First-principles data

| Crystal | Symmetry | Case | Method | Remark | Result |
|---|---|---|---|---|---|
| freestanding HfO2 membrane with (111) faces and 5 cation layers, derived from the monoclinic P21/c polymorph | - | 2 F in place of one O, substitution density 1 per 49 Å² on each surface | r²SCAN+rVV10 | not checked against measurements | γ_surf (mean of both faces, relative to the crystal and free HF and H2O at 0 K) 0.90 J/m2; E_form referenced to monoclinic P21/c bulk and free molecular HF and H2O at 0 K 271.8 meV per cation; E(products) − E(reactants) per O replaced by 2 F when the clean slab reacts with HF and liberates H2O -2.529 eV; abs. face-to-face vacuum-level offset 0.00 eV; ionization energy shift with respect to the bare film (referenced to the bulk band edge, average of both faces) 0.68 eV |
| isolated slab with 8 metal-atom layers built from bulk ferroelectric Pca21 ZrO2 in the (011) orientation | - | polar c axis, +1.5% in-plane biaxial strain, 1 OH⁻ on the P+ face and 1 H⁺ on the P− face per 39 Å² | r²SCAN on r²SCAN+rVV10 geometries | not checked against measurements | γ_surf (mean of both faces, relative to the equally strained crystal and free H2O at 0 K) 1.14 J/m2; energy relative to the bulk monoclinic (P21/c) phase without strain and free H2O at 0 K 407.6 meV per cation; energy of the equally strained parent crystal relative to the unstrained bulk monoclinic (P21/c) phase 60.4 meV per cation |
| ScSi | Cmcm, #63 | (130) face, outer planes as cut: Si/Sc/Sc/Si at depths of 0.0/0.4/0.8/1.2 Å, axes: 4.0 × 9.9 × 3.7 Å | optB88-vdW//rev-vdW-DF2 | not checked against measurements | γ_surf 1.80 J/m2 |
| a free-standing (001) film of 6 cation layers cut from monoclinic (P21/c) Hf0.5Zr0.5O2 | - | Hf and Zr in alternate planes, with 1 H2O taken up on each face per 27 Å² cell | one-shot HSE06 on r²SCAN+rVV10 orbitals and geometries | the same calculation in r2SCAN+rVV10 missed its lab check | γ_surf (mean of both faces, relative to the crystal and free H2O at 0 K) 0.43 J/m2; average adsorption energy E_ads per H2O molecule, referenced to the clean slab (negative if favourable) -1.847 eV |